Calculated properties

| Compound | Symmetry | Method | Remark | Result |
|---|---|---|---|---|
| MgCdHgS3 | P-4m2 | PBEsol | - | Θ_D (elastic) 214.8 K |
| LuZnRbBr6 | P312 | HSE06 | - | Θ_D (elastic) 118.2 K |
| SnSi5C6 | P3m1 | PBEsol | - | Θ_D (elastic) 907.6 K; directional harmonic mean hole mass ⟨1/m_h*⟩⁻¹ 0.610 m_0 |
| CuAgY2 | P4/mmm | PBEsol | - | Θ_D (elastic) 258.4 K |
| Nb2Zr4B3C | C2 | PBEsol | - | Θ_D (elastic) 405.8 K |
| ScCsTe2 | P63/mmc | PBEsol | - | Θ_D (elastic) 191.4 K |
| Al2MgBa2As4 | C2/m | PBEsol | - | Θ_D (elastic) 272.1 K |
| Sr2PtAl | R3m | optB88-vdW | - | Θ_D (elastic) 130.9 K |
| AlIn3SbAs3 | Pmm2 | PBEsol | - | Θ_D (elastic) 243.9 K |
| PdTe3Se2 | P2/m | PET-OMAD-S (machine-learned potential) | - | Θ_D (elastic) 187.9 K |
| Pt2VNb | P4/mmm | HSE06 | - | Θ_D (elastic) 416.5 K |
| La3Ag2LiO6 | C2/m | PBEsol | - | Θ_D (elastic) 264.5 K |
| Pd8V3Nb | C2/m | r²SCAN | - | Θ_D (elastic) 376.8 K |
| Al2AgZr | P4/mmm | PBEsol | - | Θ_D (elastic) 417.6 K |
| ZnPt2CaSr | Imm2 | PBEsol | - | Θ_D (elastic) 236.7 K |
| Sc2AsPSe8 | C2 | r²SCAN+D3(BJ) | - | Θ_D (elastic) 225.1 K |
| B2AsSb | R3m | PBEsol | - | Θ_D (elastic) 545.6 K |
| SnCaSeO6 | P312 | HSE06 | - | Θ_D (elastic) 488.9 K |
| Cu2BaGeS3Se | P1 | PBEsol | - | Θ_D (elastic) 243.1 K |
| InGaSSe | Pmn21 | r²SCAN | doubtful: it relaxed to a cell whose proportions differ from the given one's by over 8% | Θ_D (elastic) 218.3 K |
| AlNb | P63/mmc | PBEsol | - | Θ_D (elastic) 422.1 K |
| Sn2CdMgP4 | I-4 | PBEsol | - | Θ_D (elastic) 294.6 K |
| AlNaSe2 | R-3m | PBEsol | - | Θ_D (elastic) 340.2 K |
| AuAg2Na3F6 | C2/m | PET-MAD-S 1.6 (machine-learned potential) | - | Θ_D (elastic) 158.6 K |